First-principles data

Q: What does PW91 give for a neutral vacancy in diamond cubic silicon (32-atom cell) (remark: doubtful: the moment doesn't fit the electron count, so bands are partly filled on this k-mesh)?
A: The computed gap between filled and empty levels is 0.000 eV.

Task: estimate the DFT (PBE) result for an indium atom occupying a zinc lattice site in rhombohedral ordered Hg0.5Zn0.5Te in R3m (1 in 7).
Answer: computed gap between filled and empty levels 0.000 eV

Task: estimate the hybrid DFT (HSE06) result for a neutral tungsten antisite on the selenium site (site 1 of 3) in hexagonal ordered W0.75Mo0.25Se1.5Te0.5 in P-6m2 (36-atom cell) (remark: doubtful: the step to a band edge, which was taken from another method's bands, may not hold here).
Answer: computed gap between filled and empty levels 0.000 eV

Task: estimate the DFT-LDA result for a tellurium atom occupying a selenium lattice site (site 5 of 7) in triclinic ordered HfS0.25Se1.75 in P1 (1 in 14).
Answer: computed gap between filled and empty levels 0.186 eV

Q: What does PW91 give for a phosphorus atom occupying a carbon lattice site (site 3 of 6) in trigonal HfSiC2 in P3m1 (16.7% P)?
A: The computed gap between filled and empty levels is 0.000 eV.

Q: What does PBE0@PBE give for a neutral arsenic antisite on the gallium site (next to 3 As and 1 P) in CuPt-ordered GaP0.5As0.5 (28-atom cell)?
A: The computed gap between filled and empty levels is 1.096 eV.

Task: estimate the AM05 result for a neutral vacant copper site (site 1 of 2) in triclinic ordered Na0.5Li0.5CuO2 in P-1 (24-atom cell).
Answer: computed gap between filled and empty levels 0.000 eV

Q: What does r2SCANh give for a bismuth atom occupying a tellurium lattice site in hexagonal MoSeTe in P-6m2 (1 in 8) (remark: doubtful)?
A: The computed gap between filled and empty levels is 0.000 eV.

Q: What does DFT (PBEsol) give for orthorhombic ordered Si0.5Ge0.5 in Pnma?
A: The computed gap between filled and empty levels is 0.196 eV.

Task: estimate the PBEsol+D3(BJ) result for a neutral Te-on-S antisite in Cd3SSeTe in P3m1 (under -1.5% of biaxial strain in the (0001) plane (on the ordered crystal's own axes), 24-atom cell).
Answer: computed gap between filled and empty levels 0.042 eV and computed widest gap near the Fermi level 0.246 eV

Task: estimate the DFT (PBEsol) result for a neutral vacant arsenic site (next to 1 Al and 3 Ga) in trigonal InGaAlAs3 in P3m1 (24-atom cell).
Answer: computed gap between filled and empty levels 0.000 eV

Q: What does HSE06@PBE give for an oxygen atom occupying a fluorine lattice site in trigonal potassium hexafluoroplatinate(IV) in P-3m1 (8.33% O)?
A: The computed gap between filled and empty levels is 2.288 eV, the net spin moment of the cell is 1 μB and the largest spin moment on one atom is 0.386 μB.

Q: What does DFT-LDA give for an aluminum atom occupying a molybdenum lattice site (site 4 of 4) in trigonal ordered MoSSe0.5Te0.5 in P3m1 (1 in 12)?
A: The computed gap between filled and empty levels is 0.000 eV.

Q: What does HSE06@PBE give for a neutral lead interstitial in matlockite (PbFCl) in P4/nmm (24-atom cell) (remark: doubtful)?
A: The computed gap between filled and empty levels is 1.066 eV.

Task: estimate the HSEsol result for a neutral Sn vacancy in SnSiO4 in I41/amd (36-atom cell).
Answer: computed gap between filled and empty levels 0.000 eV

Task: estimate the DFT (PBE) result for an arsenic atom occupying a selenium lattice site (site 1 of 3) in trigonal HfSnSSe3 in P3m1 (1 in 12).
Answer: computed gap between filled and empty levels 0.000 eV